Calculated properties

With PBEsol ΔSCF on HSE06 geometries, we obtain for a C atom (bonded to 1 C at 1.65 Å and 3 Si at 1.91 to 1.95 Å; bonded to the added C; 5.5 Å into the 4H-SiC from the interface) at C on Si's site (charge 0; 6.8 Å into the 4H-SiC from the interface) in a stack of nitrided SiO2/4H-SiC(11-20) (remark: atoms' shifts narrowly missed their lab check; one small model of the interface) a C 1s binding energy shift with respect to the same atom without the defect of 0.64 eV, an initial-state contribution to the C 1s core-level shift relative to the same atom without the defect of 0.75 eV and a core-hole screening contribution to the C 1s shift with respect to the same atom in the absence of the defect of -0.11 eV.
With rev-vdW-DF2, we obtain for dmpd adsorbed on Ru(10-15) precovered with 13.3 O per nm² (1.35 nm² cell, dmpd: 2,4-dimethylpentadienyl) (remark: the layer rearranges into a higher form than its reference, and a lower one may exist; the search may have missed a lower arrangement of the layer) a net atoms-in-molecules (AIM) charge of the adsorbate of 0.33 e, a Δφ on adsorption of -1.21 eV and a highest-frequency harmonic mode of the adsorbate of 3151 cm-1.
Calculations on one adsorbed Pb atom on the bare (110) surface of InP with r2SCAN+rVV10 yield a shortest adatom–P bond length at the global-minimum site of 2.93 Å, a had at the global-minimum site (zero at the clean surface's outermost atom) of 1.52 Å, a net Bader charge at the lowest-energy adsorption site of 0.48 e and an absolute Hirshfeld spin moment of the adatom at its most stable site of 0.00 μB.
Calculations on acetylacetonate release Ir(CH2CH)(C2H4)(acac)* → Ir(CH2CH)(C2H4)* + acac* on iridium (100) (acac: acetylacetonate) with RPBE//rev-vdW-DF2 (remark: the saddle has no imaginary mode on a rigid slab; the barrier may be too low, as DFT didn't follow the whole path) yield an activation energy from the adsorbed reactant of 0.67 eV.
With HSE06 on r2SCAN geometries, we obtain for an O atom (bonded to 1 Ga and 2 Zn; 3.09 Å from the defect) at an O vacancy (charge +2; the missing O was bonded to 3 In and 1 Ga; nearest metals In at 2.4 Å, In at 2.5 Å, Ga at 2.6 Å, In at 2.8 Å and Zn at 3.4 Å) in In-Ga-Zn oxide (amorphous, 5:1:6 metal atomic ratio) (remark: such values missed their lab check; a learned potential made the glass) a ¹⁷O quadrupolar coupling constant C_Q of 5.51 MHz.
Calculations on a Ga atom (with a share of the trapped electrons; neighbours O at 1.90, 1.91 and 1.97 Å; nearest metal Zn at 2.46 Å; 2.39 Å from the defect) at interstitial H (charge -1; as a hydroxyl; nearest metals Ga at 2.4 Å, Ga at 2.5 Å, Zn at 2.8 Å, Ga at 2.9 Å and Ga at 3.0 Å) in amorphous ternary oxide containing gallium and zinc in a mole ratio of 5 to 1 with r2SCAN meta-GGA (remark: a learned potential made the glass; metals trap two of the electrons; includes a lasting rearrangement of the glass) yield a defect-induced increase in the s-electron population of the atom's sphere of 0.17.
With RPBE on r2SCAN+rVV10 geometries, we obtain for a shorted capacitor of polar (Pca21) Hf0.5Zr0.5O2 (001) between Ag(111) electrodes (8 cation planes thick, ordered alloy, fcc Ag strained to fit the film, abrupt single-domain model, polarization counted from cubic fluorite) (remark: not checked against measurements) an out-of-plane electric field E_film (negative if opposed to the polarization P) of 3.0 MV/cm.
With rev-vdW-DF2//r2SCAN+rVV10, we obtain for the reaction HI(g) → I(surface) + 1/2 H2(g) on I-covered 4H-SiC(11-20) (bare starting surface, 7.5 I nm⁻²) (A = 1.07 nm² per surface cell) (remark: r2SCAN+rVV10 missed its lab check on metals) a cumulative average reaction energy up to this coverage, starting from zero of -1.11 eV.
With rev-vdW-DF2, we obtain for the band of the O-H stretch of OH bonded to Hf (one mode per cell) at the reacting site after the step Hf-O-H* + AlMe3 → Hf-O-AlMe2* + CH4 (earlier: HfCl4 binds at O-H and loses Cl as HCl, then H2O replaces the grafted group's Cl with OH, releasing HCl (three times)) on α-cristobalite SiO2(101) with 4.9 single silanols per nm² (1.6 nm² cell) (remark: such values missed their lab check in r2SCAN+rVV10; the product may have lower forms) a harmonic wavenumber of 3736 cm-1.
With r2SCAN meta-GGA, we obtain for an O atom (bonded to 1 In and 2 Ga; 2.75 Å from the defect) at an O vacancy with one H 2.8 Å away (charge -1; as H on metal; the missing O was bonded to 3 Ga; the metals nearest to the vacant site are Ga at 1.5 Å, Ga at 1.7 Å, Ga at 2.2 Å, Ga at 3.2 Å and Ga at 3.3 Å) in amorphous ternary oxide containing indium and gallium in a mole ratio of 1 to 5 (remark: such values missed their lab check; a learned potential made the glass; metals trap two of the electrons, and in HSE06 such forms are almost never as stable as charge +1) a ¹⁷O quadrupolar coupling constant C_Q of -4.23 MHz and an EFG asymmetry parameter η of 0.86.
Calculations on a surface Hf atom (bonded to 5 O, and to Cl of the adsorbate; 1.7 Å below the adsorbate-free surface's top heavy atom) beside reacted SiMe3Cl (split into C3H9Si (on O) and Cl (on Hf)) on bare a-HfO2 (coverage 0.84 × 10¹⁴ cm⁻²) with r2SCAN on r2SCAN+rVV10 geometries (remark: one small patch, and a learned potential made the glass; other products may be lower) yield an atoms-in-molecules (AIM) charge on Hf in the ground state of 2.61 e and a Bader charge of Hf with the core hole (hole charge included) of 2.71 e.
Calculations on Ir solute substituting for Ta at the edge dislocation with Burgers vector 1/2⟨111⟩ in Ta (No. 229) (b = 1/2⟨111⟩, line direction ⟨112⟩, slip plane (110), defect spacing of 8.0 Å along the line) with DFT (PBEsol) yield a nearest-neighbor distance of Ir in the bulk of 2.80 Å and a Löwdin atomic charge on Ir (bulk) of 0.33 e.
Calculations on the reaction Ta(N(CH3)2)5(NH)* + H* → Ta(N(CH3)2)4(NH)* + HN(CH3)2* on N-terminated ε-TaN(10-11) with rev-vdW-DF2 yield a TS Ta···N distance (bond cleavage) of 3.12 Å, a N-H bond length in the transition state (forming bond) of 1.38 Å, an absolute value of the transition-state imaginary frequency, frozen slab of 1141 cm-1, a net charge on the adsorbate at the saddle point (Bader partitioning) of -1.11 e and a ZPE correction to the forward barrier of -0.07 eV.
With r2SCAN+rVV10, we obtain for a Pca2_1 Hf0.5Zr0.5O2(111) ferroelectric capacitor with Ir(111) electrodes under short-circuit boundary conditions (6 cation planes thick, ordered alloy, fcc Ir strained to fit the film, abrupt single-domain model, polarization counted from cubic fluorite, polarized from bottom to top, with one O vacancy just above cation plane 4 from the bottom (by its place in the cubic fluorite), on a site that is fourfold in the bulk, one per 45 Å², neutral cell, planes counted from the interface that the polarization points away from) (remark: not checked against measurements) a polar cation–anion offset (out of plane, cation plane no. 1) of 0.10 Å, a polar cation–anion offset (out of plane, cation plane no. 2) of 0.16 Å, a polar cation–anion offset (out of plane, cation plane no. 3) of 0.15 Å, a polar cation–anion offset (out of plane, cation plane no. 4) of 0.16 Å, a polar cation–anion offset (out of plane, cation plane no. 5) of 0.22 Å and a polar cation–anion offset (out of plane, cation plane no. 6) of 0.29 Å.
With transition-state theory on HSE06-D3(BJ)//r2SCAN+rVV10, we obtain for the reaction CH3* + H* → CH4(g) (recombinative desorption) at two bonded surface atoms (Al-CH3 and Sb-H) on otherwise clean AlSb(110) surface (lateral cell area of 1.61 nm²) (remark: r2SCAN+rVV10 missed its lab check on barriers) a log10(k/s⁻¹) at 400 °C of 3.1, a log10(k/s⁻¹) at 550 °C of 4.9 and a log10(k/s⁻¹) at 700 °C of 6.1.
With r2SCAN meta-GGA, we obtain for Si at the Ga position next to a Ga vacancy in GaN (charge -2, C1 symmetry, atom: the defect's Si, with 4 N as neighbours) (remark: the defect has a further local mode, which wasn't calculated) a largest wavenumber from the one-atom partial Hessian (rest of the lattice frozen) of 619 cm-1, an Einstein-oscillator wavenumber ν̃_E for one atom vibrating along its second-stiffest axis in an otherwise rigid lattice of 520 cm-1 and a lowest vibrational wavenumber from the single-atom partial Hessian (all other atoms frozen) of 497 cm-1.
With r2SCAN meta-GGA, we obtain for H bound to the B vacancy in NbB2 (No. 191) (nearest neighbors of H: 1 B) (remark: not checked against measurements; the real crystal is probably full of vacancies, unlike this ideal one) a binding energy Eb between the vacancy and the H interstitial (zero-point vibrations omitted, positive if binding is favourable) of 1.55 eV and a ZPE-corrected binding energy of interstitial hydrogen to the vacancy (positive for attraction) of 1.57 eV.
With PBEsol on HSE06 geometries, we obtain for Al at the Si position next to a Si antisite on the Hf site in zircon-type HfSiO4 (charge -2, spin 1/2, about C1 symmetry, nucleus: O with 1 Si at 1.59 Å and 1 Hf at 2.07 Å, 2.75 Å from the atom with the most spin) a ¹⁷O hyperfine coupling (Axx + Ayy + Azz)/3 of -51.5 MHz, an electron–nuclear dipolar coupling constant T for ¹⁷O (A∥ = A_iso + 2T) of -4.69 MHz, an electric quadrupole interaction constant eQV_zz/h of O-17 of -2.44 MHz and a Voronoi atomic spin population ρ of 0.051 electrons.
Calculations on an O atom (neighbours In at 2.08 Å (which has 5 O), In at 2.12 Å (4 O), In at 2.38 Å (4 O); H at 2.25 Å; 2.16 Å from the defect) at an O vacancy with one H 3.5 Å away (charge -1; as H on metal; the missing O was bonded to 3 In and 1 Ga; the metals nearest to the vacant site are In at 1.6 Å, In at 1.8 Å, In at 2.2 Å, Zn at 3.5 Å and Ga at 3.6 Å) in amorphous InGaZnO4 with LAK on r2SCAN geometries (remark: such values missed their lab check; a learned potential made the glass; metals trap two of the electrons, and in HSE06 such forms are almost never as stable as charge +1) yield a ¹⁷O quadrupolar coupling constant C_Q of 4.70 MHz and an EFG asymmetry parameter η of 0.34.
With r2SCAN+rVV10, we obtain for the band of the C-C stretch of CH3 bonded to C (mixed with the bend of CH bonded to two C and two Mo; C-C stretch of C bonded to three C and Mo; one mode per cell) at the reacting site after the step Pt(MeCp)Me3 → Pt(MeCp)Me2* + Me* on bare Mo(110) (1.1 nm² cell) (remark: other bonds also changed, which the equation doesn't show; the product may have lower forms) an average bond length for the stretching mode of 1.499 Å, a longitudinal interatomic force constant (Cartesian IFC) of the bond of 20.2 eV/Å² and a participation of the named motion in the band of 35 %.
Calculations on a Ga atom (bonded to 4 O; 3.73 Å from the defect) at interstitial H (charge -1; as a hydroxyl; nearest metals Ga at 2.4 Å, Ga at 2.4 Å, Ga at 2.9 Å, Ga at 3.3 Å and Ga at 3.4 Å) in Ga2O3 in the amorphous state with r2SCAN meta-GGA (remark: such values missed their lab check; a learned potential made the glass; metals trap two of the electrons; includes a lasting rearrangement of the glass) yield a ⁷¹Ga QCC (C_Q) of -8.1 MHz and an EFG asymmetry parameter η of 0.55.
With ωB97M-V//ωB97X-D3(BJ), we obtain for the gas-phase protolysis BH2CH3 + H2 → BH3 + CH4 (remark: this method missed its lab check on activation energies) a ΔH‡ (298 K, singlet path, vs. separated reactants) of 74.3 kJ/mol.
Calculations on the band of the rock of NH2 bonded to Si (one mode per cell) at the reacting site after the step N-H* + SiMe3Cl → N-SiMe3* + HCl on (0001) face of beta-Si3N4 carrying 6.0 NH2 sites and 6.0 NH sites per nm² (A_cell = 1.5 nm²) with DFT (PBEsol) (remark: not checked against measurements; the product may have lower forms) yield an IR intensity per cell with the field normal to the surface of 3.6 km/mol.
Calculations on a Zn atom (bonded to 4 O; 2.69 Å from the defect) at an O vacancy with one H 2.5 Å away (charge -1; as H on metal; the missing O was bonded to 1 In and 3 Zn; the metals nearest to the vacant site are In at 1.6 Å, Zn at 1.8 Å, Zn at 1.8 Å, Zn at 2.1 Å and In at 3.4 Å) in amorphous ternary oxide containing indium and zinc in a mole ratio of 1 to 2 with LAK on r2SCAN geometries (remark: such values missed their lab check; a learned potential made the glass; it may ionize in a larger cell; metals trap two of the electrons, and in HSE06 such forms are almost never as stable as charge +1) yield a zinc-67 quadrupolar coupling C_Q of -13.6 MHz.
With rev-vdW-DF2, we obtain for Si-terminated tetragonal WSi2(112) with one W atom 1.2 Å below the surface replaced by Nb a Nb height above the topmost atoms of the clean surface of -1.09 Å, an off-site displacement of Nb of 0.12 Å, a shortest d(Nb–Si) of 2.57 Å, a shortest d(Nb–W) of 3.25 Å, a Bader effective charge of Nb of 0.76 e and a greatest distance moved by a host atom of 0.19 Å.
With r2SCAN ΔSCF on r2SCAN+rVV10 geometries, we obtain for a Br atom (in Br3Sn; bonded to Sn) of the adsorbed product of the step O-H* + SnBr4 → O-SnBr3* + HBr on hydroxylated (0001) slab of wurtzite ZnO (bridging OH: 5.6 nm⁻²) (coverage 0.92 × 10¹⁴ cm⁻²) (remark: its lab check passed, but had no case like this; the slab has an unscreened polarization field; the slab's own field lowers the top's lines by roughly 0.2 eV against the substrate's; the product may have lower forms; less sure, as electrons probably drifted into a level that the hole pulls down) a Br 3d5/2 core ionization energy (relative to the vacuum level of the surface with no adsorbate, calibrated using one experimental peak) of 72.74 eV.
Calculations on the F-43m InSb host with scandium incorporated at 3.12% of the indium lattice positions (4.5×10²⁰ cm⁻³) (ordered neutral dopants, r2SCAN+rVV10 lattice parameters of the pristine host, spin-orbit coupling neglected) with HSE06 on r2SCAN geometries (remark: not checked against measurements) yield a band center of the second-lowest Sc d-derived conduction-band level relative to E_VBM of 2.00 eV, a second-lowest Sc d conduction-band level bottom above the VBM of 2.00 eV, an upper edge of the second-lowest Sc d resonance in the conduction band relative to the VBM of 2.00 eV, a percent occupancy of the second-lowest Sc d resonant level in the conduction band of 0.0 % and a localisation on Sc of the next-to-lowest Sc d level in the conduction band of 27 %.
With RPBE on r2SCAN geometries, we obtain for Sn at the Hf position in HfC (No. 225) (chemical-potential range limited by precipitation of the pure elements or by vacancies forming spontaneously, without other compounds as competing phases) (remark: not checked against measurements) a solution energy of Sn under Hf-rich conditions, relative to bulk Sn of 5.06 eV and a solution energy of Sn under C-rich conditions, relative to bulk Sn of 3.94 eV.
With HSE06 hybrid DFT, we obtain for interstitial Fe in ferroelectric LiTaO3 (R3c) (with the pure elements as reservoirs) (remark: a lower state may be missing; an unsure finite-size correction; a hybrid suits this metal reservoir poorly; not checked against measurements) a defect formation energy ΔHD,q (q = +6, EF = EV) of -11.43 eV.
Calculations on W at the Ge position in rutile GeO2 (overall spin moment 1 μB when the defect charge is +1, 2 μB when it is 0) with HSE06 hybrid DFT (remark: such energies were too low in their lab check) yield a vertical electron photoionization energy of the defect in charge state 0 of 1.25 eV and a vertical optical emission energy, defect to valence band, charge 0 before capture of 2.52 eV.
Calculations on S on Si's site in zinc-blende SiGe (F-43m) (an ordered alloy, charge +1, spin 1/2, about Td symmetry, nucleus: Si with 4 Ge at 2.39 to 2.41 Å, 2.39 Å from the atom with the most spin, mean of 12 alike) with r2SCAN on HSE06 geometries (remark: the isotropic part lacks core polarization) yield a ²⁹Si a_iso of 4.52 MHz and a b(²⁹Si) (A∥ = a + 2b) of 0.25 MHz.
Calculations on a C atom (bonded to 3 H and C; one of 3 alike) of intact adsorbed SiH3(NiPr2) on bare (001) surface of C54-TiSi2 (coverage 0.64 × 10¹⁴ cm⁻²) with r2SCAN+rVV10 (remark: the thin slab distorts; the surface is metastable, as it has a lower form; a bond of the surface opens) yield a bonded C–H distance of 1.09 Å, a d(C–C) of 1.53 Å and a vertical position with respect to the top non-H surface atom prior to adsorption of 4.2 Å.